Calculated properties

PBE0-D3(BJ) on r2SCAN+rVV10 geometries gives the reaction Si-CH3 + HBr → Si-Br + CH4 of one molecule with one Si-CH3 bond in organosilicate glass (SiCOH) with one methyl group to each Si (modelled as Si22C22O33H66) (at one 1.84 Å bond picked as typical, with the attacked Si bonded to O at 1.62, O at 1.63, O at 1.63 and C at 1.84 Å, and the leaving C to 3 H and 1 Si at angles of 111°, 111° and 111° to the bond) (remark: barely checked against measurements; the glass is a bond-switching model; probably about 0.2 eV too low, to judge by coupled cluster on molecules) a barrier height ΔE‡ relative to the infinitely separated molecule and glass of 1.59 eV and a ΔE‡ relative to the molecule's lowest minimum beside the bond of 1.70 eV.

PBE0-D3(BJ) on r2SCAN+rVV10 geometries predicts that the reaction Si-H + H2S → Si-SH + H2 of one molecule with one Si-H bond in hydrogenated amorphous silicon carbide (SiC:H) with 42% H (modelled as Si40C44H60) (at one 1.49 Å bond picked for a low transition state, with the attacked Si bonded to 1 H and 3 C, and the leaving H to 1 Si) (remark: barely checked against measurements; the glass is a bond-switching model; probably about 0.2 eV too low, to judge by coupled cluster on molecules) has a barrier height ΔE‡ relative to the infinitely separated molecule and glass of 1.41 eV and a ΔE‡ relative to the molecule's lowest minimum beside the bond of 1.54 eV.

PBE0-D3(BJ) on r2SCAN+rVV10 geometries gives the reaction Nb-O + CH3OH → Nb-OCH3 + H-O of one molecule with one Nb-O bond in amorphous Nb2O5 (at one 1.83 Å bond picked as typical, with the attacked Nb bonded to 5 O, and the leaving O to 2 Nb at an angle of 136° to the bond) (remark: barely checked against measurements; a learned potential made the glass; other bonds change too; probably about 0.2 eV too low, to judge by coupled cluster on molecules; the search is unsure in glasses with a metal; the attacked bond doesn't fully break; includes a lasting rearrangement of the glass; the search may have missed a lower form) a barrier height ΔE‡ relative to the infinitely separated molecule and glass of 0.89 eV.

r2SCAN+rVV10 predicts that the reaction Si-O + HCl → Si-Cl + H-O of one molecule with one Si-O bond in borosilicate glass with four B to 15 Si (modelled as Si30B8O72) (mean over 3 typical bonds) (remark: barely checked against measurements; the glass is a bond-switching model; probably about 0.2 eV too low, to judge by coupled cluster on molecules) has a barrier height ΔE‡ relative to the infinitely separated molecule and glass of 1.51 eV and a ΔE‡ relative to the molecule's lowest minimum beside the bond of 1.60 eV.

r2SCAN on r2SCAN+rVV10 geometries gives the reaction Si-O + HCl → Si-Cl + H-O of one molecule with one Si-O bond in amorphous phase of Si4O5N2 (at one 1.63 Å bond picked for a low transition state, with the attacked Si bonded to 3 O and 1 N, and the leaving O to 2 Si at an angle of 131° to the bond) (remark: barely checked against measurements; a learned potential made the glass; probably about 0.2 eV too low, to judge by coupled cluster on molecules; the attacked bond doesn't fully break) a barrier height ΔE‡ relative to the infinitely separated molecule and glass of 0.77 eV and a ΔE‡ relative to the molecule's lowest minimum beside the bond of 0.93 eV.

HSE06-D3(BJ)//r2SCAN+rVV10 with a CCSD(T) cluster correction predicts that the etch step (*O)2SiCl2 + HCl(g) + H2O(g) → (*O)SiCl3 + *OH + H2O(g) (HCl breaking the Si-O back bond, with H2O as the proton's relay) on α-quartz SiO2(0001) with a geminal silanol density of 9.7 nm⁻² (1.44 nm² cell) (remark: r2SCAN+rVV10 missed its lab check on barriers; a lower path may exist) has a ΔETS vs. isolated reactants of 1.48 eV and a reverse barrier from the adsorbed products of 1.32 eV.

r2SCAN+rVV10 predicts that the reaction N-H* + Mn(EtCp)2 → N-Mn(EtCp)* + EtCpH (first ligand exchange) on β-phase Si3N4(0001) with surface group densities of 6.0 nm⁻² (NH2) and 6.0 nm⁻² (NH) (1.50 nm² cell) (remark: this method missed its lab check on barriers; a higher saddle may lie on the way; a spin crossing wasn't calculated; the gas's spin state is unsure) has an energy of the transition state above the separated reactants of 0.32 eV.

r2SCAN+rVV10 gives the reaction B-O + H2S → B-SH + H-O of one molecule with one B-O bond in BPSG with an atomic ratio B:P:Si = 3:2:14 (modeled as Si28B6P4O75) (mean over 3 typical bonds) (remark: barely checked against measurements; the glass is a bond-switching model; probably about 0.2 eV too low, to judge by coupled cluster on molecules; at some sites the attacked bond doesn't fully break) a barrier height ΔE‡ relative to the infinitely separated molecule and glass of 1.81 eV and a ΔE‡ relative to the molecule's lowest minimum beside the bond of 1.89 eV.

r2SCAN on r2SCAN+rVV10 geometries gives the reaction Si-Si + HCl → Si-Cl + H-Si of one molecule with one Si-Si bond in amorphous SiOₓ with x = 1.75 (modelled as Si40O70) (at one 2.35 Å bond picked for a low transition state, with the attacked Si bonded to 3 O and 1 Si, and the leaving Si to 3 O and 1 Si at angles of 105°, 112° and 116° to the bond) (remark: barely checked against measurements; the glass is a bond-switching model; other bonds change too; probably about 0.2 eV too low, to judge by coupled cluster on molecules) a barrier height ΔE‡ relative to the infinitely separated molecule and glass of 1.19 eV and a ΔE‡ relative to the molecule's lowest minimum beside the bond of 1.42 eV.

r2SCAN on r2SCAN+rVV10 geometries predicts that the reaction Si-Si + H2 → Si-H + H-Si of one molecule with one Si-Si bond in a-SiOₓ (x = 1.5, Si44O66 model) (at one 2.34 Å bond picked as typical, with the attacked Si bonded to 2 O and 2 Si, and the leaving Si to 4 Si at angles of 96°, 97° and 104° to the bond) (remark: barely checked against measurements; the glass is a bond-switching model; other bonds change too; probably about 0.2 eV too low, to judge by coupled cluster on molecules) has a barrier height ΔE‡ relative to the infinitely separated molecule and glass of 2.38 eV and a ΔE‡ relative to the molecule's lowest minimum beside the bond of 1.95 eV.

r2SCAN+rVV10 gives the reaction Si-O + NH3 → Si-NH2 + H-O of one molecule with one Si-O bond in amorphous ZrSiO4 (mean over 3 typical bonds) (remark: barely checked against measurements; a learned potential made the glass; probably about 0.2 eV too low, to judge by coupled cluster on molecules; the search is unsure in glasses with a metal; at some sites a higher saddle may lie on the way) a barrier height ΔE‡ relative to the infinitely separated molecule and glass of 2.06 eV.

PBE0-D3(BJ) on r2SCAN+rVV10 geometries predicts that the reaction Si-O + HBr → Si-Br + H-O of one molecule with one Si-O bond in amorphous SiOCN with 11% H (modelled as Si40O40N18C10H14) (mean over 3 typical bonds) (remark: barely checked against measurements; the glass is a bond-switching model; probably about 0.2 eV too low, to judge by coupled cluster on molecules; many such bonds gave no path; at some sites the attacked bond doesn't fully break; at some sites the search may have missed a lower form; at some sites a higher saddle may lie on the way) has a barrier height ΔE‡ relative to the infinitely separated molecule and glass of 1.99 eV and a ΔE‡ relative to the molecule's lowest minimum beside the bond of 2.11 eV.

r2SCAN on r2SCAN+rVV10 geometries predicts that the reaction Si-O + HBr → Si-Br + H-O of one molecule with one Si-O bond in amorphous SiOC (9 at.% C, no H, modeled as Si42C10O64) (at one 1.67 Å bond picked for a low product, with the attacked Si bonded to 4 O, and the leaving O to 2 Si at an angle of 133° to the bond) (remark: barely checked against measurements; the glass is a bond-switching model; probably about 0.2 eV too low, to judge by coupled cluster on molecules) has a barrier height ΔE‡ relative to the infinitely separated molecule and glass of 0.53 eV and a ΔE‡ relative to the molecule's lowest minimum beside the bond of 0.79 eV.

rev-vdW-DF2 on r2SCAN+rVV10 geometries predicts that the reaction C=C + NH3 → C(NH2)-CH of one molecule with one C=C bond in hydrogenated a-C containing 36 atom % H (C96H54 supercell) (at one 1.32 Å bond picked as typical, with the attacked C bonded to 3 C, and the double bond's other C to 3 C at angles of 116° and 126° to the bond) (remark: barely checked against measurements; the glass is a bond-switching model; probably about 0.2 eV too low, to judge by coupled cluster on molecules) has a barrier height ΔE‡ relative to the infinitely separated molecule and glass of 2.95 eV and a ΔE‡ relative to the molecule's lowest minimum beside the bond of 3.34 eV.

rev-vdW-DF2 on r2SCAN+rVV10 geometries gives the reaction Si-O + H2S → Si-SH + H-O of one molecule with one Si-O bond in PSG with a 1:8 P:Si atomic ratio (modeled as Si32P4O74) (at one 1.63 Å bond picked for a low transition state, with the attacked Si bonded to 4 O, and the leaving O to 2 Si at an angle of 127° to the bond) (remark: barely checked against measurements; the glass is a bond-switching model; probably about 0.2 eV too low, to judge by coupled cluster on molecules) a barrier height ΔE‡ relative to the infinitely separated molecule and glass of 0.99 eV and a ΔE‡ relative to the molecule's lowest minimum beside the bond of 1.26 eV.

r2SCAN on r2SCAN+rVV10 geometries predicts that the reaction B-C + CH3OH → B-OCH3 + H-C of one molecule with one B-C bond in non-crystalline SiBCN with 8 atom % H (represented by Si28B24N54C8H10) (mean over 3 typical bonds) (remark: barely checked against measurements; the glass is a bond-switching model; this glass's gap and easiest reactions may be those of defects; probably about 0.2 eV too low, to judge by coupled cluster on molecules; many such bonds gave no path) has a barrier height ΔE‡ relative to the infinitely separated molecule and glass of 2.26 eV.

rev-vdW-DF2 on r2SCAN+rVV10 geometries gives the reaction Sr-O + H2 → Sr-H + H-O of one molecule with one Sr-O bond in amorphous SrTiO3 (at one 2.48 Å bond picked as typical, with the attacked Sr bonded to 6 O, and the leaving O to 1 Ti and 3 Sr at angles of 99°, 110° and 149° to the bond) (remark: barely checked against measurements; a learned potential made the glass; other bonds change too; probably about 0.2 eV too low, to judge by coupled cluster on molecules; the search is unsure in glasses with a metal; reducing the cations instead may be far more favourable; the attacked bond doesn't fully break) a barrier height ΔE‡ relative to the infinitely separated molecule and glass of 2.00 eV and a ΔE‡ relative to the molecule's lowest minimum beside the bond of 1.39 eV.

PBE0-D3(BJ) on r2SCAN+rVV10 geometries predicts that the reaction Ge-S + HCl → Ge-Cl + H-S of one molecule with one Ge-S bond in amorphous phase of GeS2 (mean over 3 typical bonds) (remark: barely checked against measurements; a learned potential made the glass; probably about 0.2 eV too low, to judge by coupled cluster on molecules; at some sites a higher saddle may lie on the way) has a barrier height ΔE‡ relative to the infinitely separated molecule and glass of 1.03 eV and a ΔE‡ relative to the molecule's lowest minimum beside the bond of 1.24 eV.

r2SCAN+rVV10 gives the reaction Si-O + CH3OH → Si-OCH3 + H-O of one molecule with one Si-O bond in Si32C16O48H32 model of organosilicate glass (SiCOH) in which one bridge in four is CH2 (at one 1.64 Å bond picked for a low transition state, with the attacked Si bonded to 3 O and 1 C, and the leaving O to 2 Si at an angle of 131° to the bond) (remark: barely checked against measurements; the glass is a bond-switching model; probably about 0.2 eV too low, to judge by coupled cluster on molecules; the highest of 2 saddles) a barrier height ΔE‡ relative to the infinitely separated molecule and glass of 0.78 eV and a ΔE‡ relative to the molecule's lowest minimum beside the bond of 1.43 eV.

r2SCAN on r2SCAN+rVV10 geometries gives the reaction Si-CH3 + HBr → Si-Br + CH4 of one molecule with one Si-CH3 bond in organosilicate glass (SiCOH) with one methyl group to three Si (modelled as Si30C10O55H30) (at one 1.83 Å bond picked as typical, with the attacked Si bonded to 3 O and 1 C, and the leaving C to 3 H and 1 Si at angles of 109°, 111° and 112° to the bond) (remark: barely checked against measurements; the glass is a bond-switching model; probably about 0.2 eV too low, to judge by coupled cluster on molecules) a barrier height ΔE‡ relative to the infinitely separated molecule and glass of 1.98 eV and a ΔE‡ relative to the molecule's lowest minimum beside the bond of 1.96 eV.

rev-vdW-DF2 on r2SCAN+rVV10 geometries gives the reaction Ge-O + NH3 → Ge-NH2 + H-O of one molecule with one Ge-O bond in amorphous phase of GeO2 (lowest found in a search over such bonds) (remark: barely checked against measurements; a learned potential made the glass; probably about 0.2 eV too low, to judge by coupled cluster on molecules; not counting bonds whose product is barely a minimum) a barrier height ΔE‡ relative to the infinitely separated molecule and glass of -0.13 eV.

r2SCAN on r2SCAN+rVV10 geometries predicts that the reaction Zn-O + H2 → Zn-H + H-O of one molecule with one Zn-O bond in amorphous phase of Zn2SiO4 (at one 1.94 Å bond picked as typical, with the attacked Zn bonded to 4 O, and the leaving O to 1 Si and 2 Zn at angles of 101° and 134° to the bond) (remark: barely checked against measurements; a learned potential made the glass; other bonds change too; probably about 0.2 eV too low, to judge by coupled cluster on molecules; the search is unsure in glasses with a metal; reducing the cations instead may be far more favourable) has a barrier height ΔE‡ relative to the infinitely separated molecule and glass of 1.86 eV and a ΔE‡ relative to the molecule's lowest minimum beside the bond of 1.34 eV.

rev-vdW-DF2 on r2SCAN+rVV10 geometries predicts that the reaction Ca-O + H2 → Ca-H + H-O of one molecule with one Ca-O bond in amorphous phase of CaMgSi2O6 (at one 2.24 Å bond picked for a low transition state, with the attacked Ca bonded to 5 O, and the leaving O to 1 Si, 1 Mg and 1 Ca at angles of 99° and 107° to the bond) (remark: barely checked against measurements; a learned potential made the glass; other bonds change too; probably about 0.2 eV too low, to judge by coupled cluster on molecules; the search is unsure in glasses with a metal; the attacked bond doesn't fully break) has a barrier height ΔE‡ relative to the infinitely separated molecule and glass of 1.24 eV and a ΔE‡ relative to the molecule's lowest minimum beside the bond of 1.18 eV.

r2SCAN on r2SCAN+rVV10 geometries predicts that the reaction Se-Se + HBr → Se-Br + H-Se of one molecule with one Se-Se bond in amorphous phase of GeSe2 (at one 2.41 Å bond picked for a low transition state, with the attacked Se bonded to 1 Ge and 1 Se, and the leaving Se to 1 Ge and 1 Se at an angle of 86° to the bond) (remark: barely checked against measurements; a learned potential made the glass; probably about 0.2 eV too low, to judge by coupled cluster on molecules) has a barrier height ΔE‡ relative to the infinitely separated molecule and glass of 1.05 eV and a ΔE‡ relative to the molecule's lowest minimum beside the bond of 1.04 eV.